DFT results

| Crystal | Space group | Theory | Result |
|---|---|---|---|
| tetragonal Fe3Pd8 | No. 139 | DFT-r2SCAN | largest atomic moment 3.36 μB; magnetisation 0.90 T; size of the spin polarisation at Fermi level 53 %; lead of parallel spins over the best other order 4 meV per magnetic atom |
| tetragonal SrLaCd | No. 139 | DFT-r2SCAN | energy of formation -0.19 eV/atom |